Computed values

| compound | system | method | remark | result |
|---|---|---|---|---|
| clean Ge(001) 2×1 | reaction BH3(g) → BH2* + H* (dissociative adsorption; BH2 goes to the Ge atom and H to the Si atom) at the two atoms of one dimer (bare Ge and bare Si), 2.56 nm² cell | r2SCAN+rVV10 | this method missed its lab check on barriers | activation barrier relative to the adsorbed state 0.12 eV; ETS − E(separated reactants) -1.68 eV |
| gas-phase reaction Al(CH3CH(CH2)CH3)2(iPr-amd) → Al(CH3CH(CH2)CH3)(iPr-amd)(CH3) + CH3CHCH2 | iPr-amd: N,N'-diisopropylacetamidinate | transition-state theory on PBE0-D3(BJ) with Lindemann falloff | the same calculation in ωB97M-V missed its lab check on main-group rates | log10 of the rate constant in s⁻¹ at 300 °C in 100 Pa of N₂ -8.5 |
| an isolated pair of neutral K and Ir atoms | lowest electronic state found, spin-unrestricted | scalar-relativistic r2SCAN | - | spin-squared expectation value ⟨S²⟩ at 2.2 Å 2.02 |
| isolated neutral Cs–Re atom pair | lowest electronic state found, head-on collision, by centre-of-mass energy | scalar-relativistic LDA | not checked against measurements; lacks spin-orbit coupling, which matters here | distance of closest approach r0 at E = 1 eV 2.153 Å; distance of closest approach r0 at E = 3 eV 1.994 Å; distance of closest approach r0 at E = 10 eV 1.783 Å; distance of closest approach r0 at E = 30 eV 1.552 Å; distance of closest approach r0 at E = 100 eV 1.270 Å |